Calculated properties

compound & symmetry & case & method & remark & result \\
\hline
cooperite (platinous sulfide) & - & (101) surface plane, t$_{film}$ = 12.1 Å & HSE06 & - & VBM depth below vacuum 6.1 eV \\
Nb6AsP5 & Imm2 & - & r2SCAN & - & D(E) averaged from about 0.4 eV below to about 0.4 eV above E$_F$ 0.226 states/eV per atom \\
ordered W$_{0.75}$Mo$_{0.25}$O$_3$ & P4 & niobium substitutional on tungsten (site 3 of 3), substituted fraction x = 1/6 & vdW-DF-cx & doubtful: it includes the strain energy of another functional's geometry & substitutional energy 0.2 eV \\
nickel monoaluminide (NiAl) & C2/m & (100) surface plane, t$_{film}$ = 5.3 Å & vdW-DF-C09 & - & D(E) averaged from about 0.2 eV below to about 0.2 eV above E$_F$ 0.705 states/eV per atom \\
InPtLu & P$\bar{6}$2m & - & PET-OMAD-S (machine-learned potential) & - & ΔH$_f$ -1.0 eV per atom \\
(11$\bar{2}$0)-oriented Cd$_2$PCl surface & R3m & t$_{film}$ = 10.8 Å & r2SCAN+D4 & - & VBM depth below vacuum 5.1 eV \\
4H-zinc monosulfide & - & indium substitutional on zinc (site 1 of 2), substituted fraction x = 1/16 & PET-OMat-S (machine-learned potential) & - & substitutional energy 1.3 eV \\
AgLiBaGeSe$_4$ & I$\bar{4}$ & neutral vacancy on the lithium sublattice, 32-atom supercell & r2SCAN & - & mean outward relaxation of the nearest neighbours around the defect 0.033 angstrom; largest host-atom relaxation distance 0.286 angstrom \\
SnTiSrBaO$_6$ & I$\bar{4}$ & - & revPBE & - & electron effective mass m* 0.47 m₀ \\
Ti3Pb & - & (0001) film, about 10 Å thick, with Al for the outermost Pb & PBEsol & - & average nearest-neighbor distance ⟨d$_{NN}$⟩ 2.747 angstrom; height difference Δz between the highest and lowest atoms 7.060 angstrom; nearest-neighbour distance from a substitution site to the rest of the slab 2.807 angstrom \\
lautite (CuAsS) & - & germanium substitutional on arsenic, substituted fraction x = 1/8 & PBEsol & - & D(E) averaged from about 0.4 eV below to about 0.4 eV above E$_F$ 0.187 states/eV per atom \\
Al$_6$NbHf & C2/m & neutral niobium-on-hafnium antisite, 48-atom supercell & PBE & - & mean outward relaxation of the nearest neighbours around the defect -0.022 angstrom; largest host-atom relaxation distance 0.035 angstrom \\